Formula  Theory  Remark  E_ad (negative = bound) [eV]  Formation energy taking HF(g), SiH4(g) and H2(g) as reference states [eV]
SiH2F2 adsorbed on the Si/Ti termination of Ti5Si3(0001)  rev-vdW-DF2  this method missed its lab check; the program warned about an electronic state  -2.35  -4.82